Computed values

* single Ru adatom on Cu(100) with 0.25 ML Au substituted into the top layer: transition-state theory on RPBE with r²SCAN+rVV10's prefactor (remark: not checked against measurements; the adatom is metastable, as it's lower once it enters or rearranges the surface; the added element's arrangement is assumed; the prefactor is assumed, and may be tenfold off) per-path rate constant for adatom exchange with a surface atom at 25 °C 8.3e+06 s⁻¹, per-path rate constant for adatom exchange with a surface atom at 100 °C 1.2e+08 s⁻¹, per-path rate constant for adatom exchange with a surface atom at 250 °C 2.4e+09 s⁻¹, per-path rate constant for adatom exchange with a surface atom at 400 °C 1.3e+10 s⁻¹
* bcc Mo(110) / 3 atomic planes of N-terminated rock-salt TiN(111) / bcc W(110) junction, listed from the bottom up, matched at 10:9:10 surface cells, strained by up to 1.1%, close-packed rows parallel: RPBE (remark: the same calculation in r2SCAN missed its lab check; an idealized interface) Wad of the Mo(bottom)/TiN interface 3.39 J/m2, interface work of adhesion, TiN/top W 3.64 J/m2
* cubic Al (#225), (3 1̄ 1) face, unreconstructed, vicinal to (100): LDA on rescaled PBEsol geometries (remark: not checked against measurements) surface energy 1.15 J/m2
* the reaction CO2* → CO* + O* on Si-terminated MnP-type RhSi(011) (axes b < a < c): RPBE//rev-vdW-DF2 (remark: not checked against measurements) reaction energy at infinite separation of the adsorbed species 0.41 eV
* ZnF₂(110) with a single extra ZnF₂ formula unit, reaction Zn* + 2 F* + Hacac(g) → ZnF(acac)(g) + HF(g) at the added Zn atom (originally bonded to 5 F), 1.65 nm² cell: rev-vdW-DF2//r²SCAN+rVV10 (remark: r2SCAN+rVV10 missed its lab check on which materials etch) ΔE_rxn per atom removed (overall reaction) 1.40 eV
* surface reaction Cu(CH₃CH(CH₂)NC(CH₃)NCH(CH₃)CH₃)(ads) → Cu(ads) + CH₃CH(CH₂)NC(CH₃)NCH(CH₃)CH₃(ads) on θ-CuAl₂(001), Al-terminated: harmonic transition-state theory on optB88-vdW//rev-vdW-DF2 (remark: the same calculation in rev-vdW-DF2 missed its lab check on barriers; the surface itself rearranges; the saddle has no imaginary mode on a rigid slab) log10 of the reverse rate coefficient in s⁻¹ per surface site at 300 °C, for unit coverages of the reacting species 6.0
* rutile (TiO₂), W_Ti center, charge +1, spin 1/2, about D2h symmetry, nucleus: Ti with 6 O at 1.93 to 1.99 Å, 2.98 Å from the atom with the most spin, mean of 2 alike: PBEsol on HSE06 geometries atomic spin population (Voronoi partitioning) 0.078 electrons
* amorphous Ga-Zn oxide (Ga:Zn = 1:5), Zn atom (neighbours O at 1.81, 1.86 and 2.03 Å; nearest metal Zn at 2.76 Å; 4.17 Å from the defect) at an O vacancy (charge +1; the missing O was bonded to 4 Zn; nearest metals Zn at 1.8 Å, Zn at 1.9 Å, Zn at 2.0 Å, Zn at 2.4 Å and Zn at 3.1 Å): LAK on r²SCAN geometries (remark: not checked against measurements; a learned potential made the glass; the isotropic part lacks core polarization; this form is never the stable one in HSE06) A_iso(⁶⁷Zn) 20.9 MHz, smallest-magnitude principal component of the zinc-67 hyperfine interaction 20.4 MHz, intermediate-magnitude principal component of the zinc-67 hyperfine interaction 20.6 MHz, largest-magnitude principal component of the zinc-67 hyperfine interaction 21.5 MHz
* InGaZnO₄:Nb (R3m, 25% substitution on the Ga site, [Nb] = 3.1×10²¹ cm⁻³), crystal with Ga and Zn in separate layers, periodic array of neutral dopants, at the undoped r2SCAN lattice, site symmetry m, no spin-orbit coupling: DFT-r2SCAN (remark: not checked against measurements; another form is close in energy, and other methods may prefer it; dopant states pin the Fermi level, so the carrier count is an estimate) fraction of the conduction band edge state on niobium 2.4 %, difference in conduction band edge energy between spin channels (minority minus majority) 0.072 eV
* Si-doped t-HfO₂ (P42/nmc) at 6.25% of cation sites, with dopants filling successive neighbouring cation planes perpendicular to the polar-phase c axis, stress-free, Hf30Si2O64 cell: DFT (LDA) (remark: not checked against measurements; the tetragonal cell is distorted, and is tetragonal only on average) shortest lattice parameter of the pseudocubic cell 4.981 Å, median of the three pseudocubic lattice parameters 5.003 Å, longest pseudocubic lattice constant 5.127 Å
* amorphous InGaZnO_x (In/Ga/Zn molar ratio 2/3/1), Ga atom (bonded to 4 O; 2.87 Å from the defect) at interstitial H (charge +1; as a hydroxyl; nearest metals Ga at 2.4 Å, In at 2.4 Å, Zn at 2.5 Å, Ga at 2.6 Å and Ga at 2.9 Å): LAK on r²SCAN geometries (remark: such values missed their lab check; a learned potential made the glass) ⁷¹Ga C_Q -21.4 MHz
* Rh (Fm-3m), free-standing 1.21 nm diameter [100] nanowire, 32 atoms per repeat, 300 K, current along the wire: DFT-r2SCAN (remark: not checked against measurements; magnetic here, unlike the bulk, perhaps spuriously; functionals differ widely on its moments) ballistic conductance G with a rigid -0.2 eV shift of the Fermi level 11.2 G₀, ballistic conductance G with a rigid -0.1 eV shift of the Fermi level 12.7 G₀, ballistic conductance G with a rigid +0.1 eV shift of the Fermi level 14.5 G₀, ballistic conductance G with a rigid +0.2 eV shift of the Fermi level 13.7 G₀
* bare Mo(110), reaction MoF6 → MoF4* + F* + F* (in which further bonds part too), 1.12 nm² cell: r²SCAN+rVV10 Mo–F separation at the saddle point for the bond that breaks 2.06 Å, lower bound on the imaginary frequency of the transition state 53 1/cm
* cubic Al₃Sc (#221), Si_Sc at the (111) APB, with a shift of 1/2[1-10]: r²SCAN (VASP) Bader charge of Si at the site nearest the fault plane -1.5 e, minimum Si–Al separation for the site nearest the fault plane 2.731 Å, Si off-site displacement (site nearest the fault plane) 0.38 Å, Q_Bader(Si), far from the fault -1.6 e, shortest nearest-neighbour distance d(Si–Al) at a site remote from the fault 2.631 Å, Si off-site displacement (far from the fault plane) 0.35 Å
* gas-phase dissociative ionization e⁻ + Si(NH2)(NMe2)3 → Si(NH2)(NMe2)2⁺ + NMe2 + 2 e⁻: ωB97M-V//ωB97X-D3(BJ) (remark: not checked against measurements) 0 K thermochemical threshold energy 9.21 eV
* gaseous bis(ethylcyclopentadienyl)magnesium (Mg(EtCp)2), C atom (bonded to 3 H and C; one of 2 alike), isolated molecule: r²SCAN ΔSCF on r²SCAN+rVV10 geometries (remark: its lab check passed, but lacked some of these elements) C 1s ionization potential (IP, relative to vacuum, aligned to one experimental line) 290.26 eV, C 1s binding energy shift relative to C bonded to 4 H in gas-phase CH₄ -0.58 eV, C 1s initial-state shift vs. C bound to 4 H in CH₄(g) 0.23 eV, screening contribution to the C 1s binding energy shift with respect to C bound to 4 H atoms in gaseous CH₄ -0.81 eV
* zinc-blende SiGe, Se_Si center, an ordered alloy, in its lowest form at each charge: DFT-HSE06 (remark: not checked against measurements) change in charged-state formation energy at EF = VBM, q = +2, hydrostatic ΔV/V = -1.5% 76 meV, change in charged-state formation energy at EF = VBM, q = +2, hydrostatic ΔV/V = +1.5% -75 meV, change in defect formation energy at -2% biaxial strain in the (001) plane for charge state +2, with the Fermi level at the VBM 316 meV, change in defect formation energy at +2% biaxial strain in the (001) plane for charge state +2, with the Fermi level at the VBM 205 meV, change in defect formation energy at -1% strain under uniaxial stress along [110], charge state +2, Fermi level at the VBM 172 meV, change in defect formation energy at +1% strain under uniaxial stress along [110], charge state +2, Fermi level at the VBM 50 meV
* clean (100) face of TiN versus amorphous Si₃N₄ carrying 4.3 NH₂ and 4.3 NH groups per square nanometer, initial uptake of tricarbonyl(trimethylenemethane)ruthenium after the inhibitor trichloro(propyl)silane (100 Pa; a layer with a one-molecule gap in each cell wherever it stays), precursor at 10 Pa: transition-state theory on rev-vdW-DF2//r²SCAN+rVV10 (no better than guessing on published processes) (remark: this method missed its lab check on sticking probabilities; first steps on ideal surfaces, not a film's selectivity; one patch of a glass that a learned potential made; the limits are for a further step that takes 1 s or no time; the slab has a lower form; this approach missed its lab check on selectivity; uptake on Si3N4 is rough; uptake on TiN(100) is rough) log₁₀ of uptake rate on TiN(100) over Si₃N₄ (lower limit, 150 °C) 10.0, log₁₀ of uptake rate on TiN(100) over Si₃N₄ (lower limit, 250 °C) 5.6, log₁₀ of uptake rate on TiN(100) over Si₃N₄ (lower limit, 350 °C) 2.6, log10 of the TiN(100)/Si₃N₄ uptake rate ratio, upper limit, at 150 °C 18.4, log10 of the TiN(100)/Si₃N₄ uptake rate ratio, upper limit, at 250 °C 14.4, log10 of the TiN(100)/Si₃N₄ uptake rate ratio, upper limit, at 350 °C 11.8
* Ru interstitial in a-AlN, charge +2, Fermi level at mid-gap, mean over cells' lowest sites: HSE06 on r²SCAN geometries (remark: not checked against measurements; a learned potential made the glass) solution energy referenced to the isolated Ru atom -2.14 eV
* ZB InAs, Siᵢ center, charge +2: DFT-PBEsol (remark: the host's gap nearly or wholly closes in this functional) Si–As bond-stretching force constant (4 nearest As neighbours) 1.9 eV/Å², Si–In bond-stretching force constant (6 nearest In neighbours) 1.7 eV/Å²
* amorphous InGaZnO4, O atom (bonded to 1 In, 1 Ga and 1 Zn; 3.60 Å from the defect) at an O vacancy (charge +2; the missing O was bonded to 1 In, 2 Ga and 1 Zn; nearest metals Ga at 2.3 Å, In at 2.4 Å, Ga at 2.5 Å, Ga at 2.8 Å and Zn at 2.9 Å): DFT-r2SCAN (remark: such values missed their lab check; a learned potential made the glass) oxygen-17 quadrupolar coupling C_Q 4.67 MHz, EFG tensor asymmetry 0.70
* elementary step Al(CH₃CH(CH₃)O)Cl₂* → AlCl₂* + CH₃CH(CH₃)O* over γ-TiAl(110) with Al termination: optB88-vdW//rev-vdW-DF2 (remark: this method puts whole depositions too far uphill) reaction energy at infinite separation of the adsorbed species 0.47 eV
* an isolated pair of neutral N and As atoms, lowest electronic state found, head-on collision, by centre-of-mass energy: scalar-relativistic Hartree-Fock (remark: not checked against measurements) distance of closest approach at 1000 eV 0.389 Å, distance of closest approach at 3000 eV 0.2433 Å
* substitutional F at the O site in a-InGaZnO with In:Ga:Zn = 2:2:1, at an O site originally bonded to Ga at 1.87 Å, Ga at 1.90 Å, In at 2.33 Å: HISS (remark: a learned potential made the glass; not checked against measurements; one site in one model) (+/-) CTL below the CBM -0.85 eV
* Ga-Zn-O in the amorphous phase (Ga:Zn at. ratio 1:1), Zn atom (bonded to 4 O; 3.96 Å from the defect) at interstitial H (charge -1; as a hydroxyl; nearest metals Zn at 2.3 Å, Ga at 2.3 Å, Ga at 2.5 Å, Ga at 3.2 Å and Zn at 3.3 Å): HSE06 on r²SCAN geometries (remark: such values missed their lab check; a learned potential made the glass; it may ionize in a larger cell; metals trap two of the electrons, and in HSE06 such forms are almost never as stable as charge +1; includes a lasting rearrangement of the glass) nuclear quadrupole coupling constant C_Q of ⁶⁷Zn 34.5 MHz
* L12 Pd₃Sn, r2SCAN structure: LAK + Boltzmann transport with a constant mean free path (remark: not checked against measurements) transverse orbital magnetoresistance Δρ/ρ at Bλ = 100 T nm (averaged over three axes) 2.2 %, transverse orbital magnetoresistance Δρ/ρ at Bλ = 1000 T nm (averaged over three axes) 89 %, longitudinal orbital magnetoresistance Δρ/ρ at Bℓ = 100 T nm, averaged over three axes 1.8 %, longitudinal orbital magnetoresistance Δρ/ρ at Bℓ = 1000 T nm, averaged over three axes 54 %
* molybdenite (MoS₂) (#194), Cl_S center, 2H polytype, at the measured lattice, charge +1, atom: S with 3 Mo at 2.40 Å, 3.1 Å from the defect: HSE06 ΔSCF on r²SCAN geometries (remark: such values missed their lab check, which had only other elements) S 2p core-level shift relative to the perfect crystal 0.48 eV
* wurtzite AlN alloyed with Y at 8.33% of cation sites, with Y filling contiguous (0001) planes in turn, stress-free, Al44Y4N48 cell, single domain: r²SCAN+rVV10 (remark: not checked against measurements) stiffness coefficient C11 356 GPa, stiffness coefficient C12 134 GPa, stiffness coefficient C13 115 GPa, stiffness coefficient C33 332 GPa, stiffness coefficient C44 97 GPa
* rhombohedral LaAlO3 (R-3c), F on O's site next to interstitial H, in its lowest form at each charge: DFT-HSE06 (remark: rough, as the host's stress is far from linear; not checked against measurements) minimum principal component of the elastic dipole tensor for q = 0 (positive = expansive) -1.0 eV, middle principal value of the elastic dipole tensor Pij at q = 0 (positive = expands the crystal) 8.9 eV, largest principal value of the elastic dipole tensor in charge state 0 (positive for lattice expansion) 25.6 eV
* monoclinic CaCu (#11), r2SCAN structure, axes b < a < c: LAK average Fermi velocity 5.64 ×10⁵ m/s
* non-polar orthorhombic (Pbcn) HfO2 with Al on 12.5% of the cation sites, Ce on 6.25% of the cation sites and compensating vacancies on 3.12% of the O sites, stress-free, one quasi-random Hf26Al4Ce2O62 cell: HSE06 on r²SCAN+rVV10 geometries (remark: not checked against measurements) calculated band-gap energy (counting any defect levels) 3.61 eV
* gaseous Ga(OiPr)2, name: diisopropoxogallium: ωB97X-D3(BJ) q_Hirshfeld(Ga) 0.42 e, Hirshfeld charge on each isopropoxo ligand -0.21 e, unpaired spin population on gallium from Hirshfeld analysis 0.65, Hirshfeld spin population on each isopropoxo ligand 0.18